First-principles data

vapor-phase oxidative addition (OA) step MoBr4 + NH3 → MoH(NH2)Br4 by ωB97X-D3(BJ) => charge on the molybdenum centre in the product by Hirshfeld partitioning 0.56 e
gas-phase oxidative addition MoCp2 + NH3 → MoH(NH2)Cp2 by ωB97X-D3(BJ) => charge on the molybdenum centre in the product by Hirshfeld partitioning 0.47 e
insertion reaction MoO2Cl2 + SiCl2 → MoO2(SiCl3)Cl in the gas phase by ωB97X-D3(BJ) (remark: a species has a lower, rearranged form) => charge on the molybdenum centre in the product by Hirshfeld partitioning 0.77 e, charge on the silicon centre in the product by Hirshfeld partitioning 0.21 e
gas-phase reaction MoO2Br2 + Si(OOH)(OSiH3)3 → MoO(OOSi(OSiH3)3)(OH)Br2, second reactant: a molecular model of a hydroperoxide; surface modeled: silica by ωB97X-D3(BJ) (remark: the new group bends back onto the metal, which a surface may not allow) => charge on the molybdenum centre in the product by Hirshfeld partitioning 0.85 e